DFT results

Within PBEsol ΔSCF on r2SCAN+rVV10 geometries, a surface Hf atom (bonded to 5 O and 2 F, and to F of the adsorbate; 1.5 Å below the adsorbate-free surface's top heavy atom) beside intact adsorbed MoF6 on monoclinic HfO₂(001) after fluorination, with 7.6 F atoms/nm² in bridge sites (coverage 0.95 per nm²) (remark: its lab check passed, but had no case like this; one of several forms of this termination; the surface is metastable, as it has a lower form; partly dissociated, with a bond stretched by over 18%; its calibration, in a metal, may not carry over; at best metastable, as a reacted form is lower; less sure for a transition metal in a compound) is found to have a Hf 4f7/2 binding energy (referenced to the vacuum level of the adsorbate-free surface, calibrated to one measured line) of 22.77 eV.